{"compound": "trigonal Al2Te3 (dialuminum tritelluride)", "space_group": "No. 156", "experiment": "Al2Te3 (phase not stated): density = 4.54 g/cm³", "method": "r2SCAN+D3(BJ)", "crystallographic density Dx [g/cm3]": 4.891, "mean nearest-neighbour distance [Å]": 2.648, "cell length a [Å]": 4.085, "unit-cell parameter c [Å]": 10.26, "average first-shell bond length around the Te site [Å]": 2.675}
{"compound": "CdI2-type vanadium(II) iodide", "space_group": "No. 164", "system": "uniaxially strained by +1.5% along [1-100]", "method": "rVV10", "maximum spin magnetic moment on a single atom [Bohr magnetons]": 2.779, "E_strained − E_unstrained [meV atom⁻¹]": 1.137, "uniaxial stress (+ tensile, − compressive) [GPa]": 0.757}
{"compound": "orthorhombic Zr3B4", "space_group": "No. 71", "method": "WC", "density of states within about 0.2 eV of the Fermi energy [states/eV per atom]": 0.478}
{"compound": "hexagonal Zr3AgAl3Si2", "space_group": "No. 189", "method": "HSE06", "density of states within about 0.2 eV of the Fermi energy [states/eV per atom]": 0.421}
{"compound": "cubic ordered Zn0.25Hg0.75Te", "space_group": "No. 215", "method": "HSE06", "computed lowest direct band-gap energy E_dir [eV]": 0.425}
{"compound": "orthorhombic VS (vanadium(II) sulfide)", "space_group": "No. 62", "system": "biaxially strained by +1% in the (001) plane", "method": "HSE06", "density of states within about 0.2 eV of the Fermi energy [states/eV per atom]": 0.358, "E_strained − E_unstrained [meV atom⁻¹]": 2.204, "mean in-plane normal stress in the tension-positive convention [GPa]": 2.674}
{"compound": "tetragonal CuGa3P2S2", "space_group": "No. 115", "method": "r2SCAN", "computed electronic band gap [eV]": 1.07}
{"compound": "trigonal SrGaAs", "space_group": "No. 156", "method": "HSE06", "computed lowest direct band-gap energy E_dir [eV]": 0.913}